Computed values

HSE run on Sr2Ca2Mg2AsP3 in Cm finished: lowest optical phonon at the zone centre (negative if imaginary) = 84.36 cm⁻¹
GGA-PBEsol run on strontium cobalt oxide (Sr3CoO6) in C2/m, constrained to the Ba3CoO6 lattice (remark: doubtful: two programs disagree under PBEsol) finished: density of states within about 0.2 eV of the Fermi level = 0.614 states/eV per atom
r2SCAN-L run on CaScTeSe in R3m finished: density of states within about 0.2 eV of the Fermi level = 0.576 states/eV per atom, mean Fermi velocity = 3.808 10⁵ m/s
PET-MAD-S 1.6 (machine-learned potential) run on cesium rubidium potassium sulfide (CsRbK2S2) in P4mm finished: volume = 35 Å³/atom
optB88-vdW run on FrPtClF5 in Cm (remark: doubtful: it includes the strain energy of another functional's geometry) finished: formation energy = -1.7 eV/atom
r²SCAN run on HfZr2CN2 in Immm finished: formation energy = -1.7 eV/atom
GGA-PBEsol run on MnFe2Al3 intermetallic in P4/mmm, P = 4 GPa finished: density of states within about 0.2 eV of the Fermi level = 0.946 states/eV per atom, spin polarisation near the Fermi level = -67.40 %, largest spin moment on one atom = 2.100 μB
GGA-PBEsol run on Ta6NiPt3 intermetallic in Amm2, (100) in-plane biaxial strain of -0.75% (remark: without LO-TO splitting) finished: highest zone-center phonon = 186 cm-1